Calculated properties

bare W(110), AlCl3 adsorbed on a full inhibitor layer of butanethiol (bound by BuSH → C4H9S* + ½ H2; 6.1 per nm²), 1.48 nm² cell; rev-vdW-DF2//r²SCAN+rVV10 (remark: not checked against measurements); molecular adsorption energy (negative if bound) -0.36 eV
amorphous HfO2 with 6.7 OH per nm², HfCl4 adsorbed on a full inhibitor layer of CF3C2H4SH (bound by CF3C2H4SH + OH* → C3H4SF3* + H2O; 3.3 per nm²), less one molecule per cell,, 1.19 nm² cell; rev-vdW-DF2//r²SCAN+rVV10 (remark: not checked against measurements; one patch of a glass that a learned potential made); molecular adsorption energy (negative if bound) -1.28 eV
amorphous SiO2 with 4.1 OH per nm², carrying the product of O-H* + Ru(acac)2(CO)2 → O-Ru(acac)(CO)2* + Hacac, H2 adsorbed, cell footprint 1.45 nm²; HSE06-D3(BJ)//r²SCAN+rVV10 (remark: not checked against measurements; one patch of a glass that a learned potential made; the precursor's own reaction is doubtful; the slab has a lower form); molecular adsorption energy (negative if bound) -0.69 eV
amorphous MoO₃ slab with a surface OH density of 4.1 per nm², modeling the native oxide on molybdenum, tetrakis(dimethylamido)hafnium adsorbed on a full inhibitor layer of 3-hexyne (bound by hexyne + H* → C6H11*; 2.7 per nm²), cell footprint 1.46 nm²; optB88-vdW//r²SCAN+rVV10 (remark: not checked against measurements; one patch of a glass that a learned potential made); molecular adsorption energy (negative if bound) -0.89 eV